Calculated properties

- ThNi₃Al₂(100) surface (Cmmm, No. 65), nonmagnetic calculation: r2SCAN+rVV10 workfunction 3.88 eV
- Zr₂PdH₂(101) surface (I4/mmm, No. 139): GGA-PBE workfunction 3.96 eV
- ThUSi (P4/nmm), (001) surface: r2SCAN meta-GGA workfunction 2.64 eV
- LiAu₃(111) surface (Pm3̄m, No. 221): GGA-PBE workfunction 4.63 eV
- Pa₃As(111) surface (Pm3̄m, No. 221): GGA-PBE workfunction 3.29 eV
- ScZr₂W₆(0001) surface (P3̄m1, No. 164), same facet, different termination: r2SCAN meta-GGA workfunction 2.94 eV
- BaAg (Pnma), (010) surface: r2SCAN meta-GGA workfunction 2.42 eV
- Y₂AlSi₂(010) surface (Immm, No. 71): r2SCAN meta-GGA workfunction 4.22 eV
- YAuTl(100) surface (F4̄3m, No. 216): r2SCAN meta-GGA workfunction 3.70 eV
- Li2Nb2Rh3 (I4/mmm), (001) surface: r2SCAN+rVV10 workfunction 2.99 eV
- CeRu2OsB2 (Cmmm), (100) surface: r2SCAN+rVV10 workfunction 4.12 eV
- CsTi₂SeS₃(0001) surface (R3̄m, No. 166): GGA-PBE workfunction 1.00 eV
- Ba₃PdO(100) surface (Pnma, No. 62): r2SCAN+rVV10 workfunction 2.51 eV
- Ca3La8N9H2 (C2/m), (10-3) surface: r2SCAN+rVV10 workfunction 2.14 eV
- PrNiH₃(111) surface (Cmcm, No. 63): r2SCAN meta-GGA workfunction 3.22 eV
- CaRuSiH(102) surface (P4/nmm, No. 129): r2SCAN+rVV10 workfunction 4.06 eV
- LiPt₇(110) surface (Fm3̄m, No. 225): GGA-PBE workfunction 5.10 eV
- marcasite-type OsP₂(101) surface: r2SCAN meta-GGA workfunction 5.06 eV
- Au₂Al(111) surface (Fm3̄m, No. 225): r2SCAN+rVV10 workfunction 4.75 eV
- Li₄La₃Ge₄(011) surface (Immm, No. 71): GGA-PBE workfunction 3.11 eV
- L21 ScAg₂In(111) surface: r2SCAN+rVV10 workfunction 4.58 eV
- NbOs(110) surface (Pm3̄m, No. 221): GGA-PBE workfunction 4.30 eV
- BaAcTe₂(101̄7) surface (R3̄m, No. 166): r2SCAN meta-GGA workfunction 2.55 eV
- BaRh2B2 (I4/mmm), (001) surface: r2SCAN meta-GGA workfunction 2.09 eV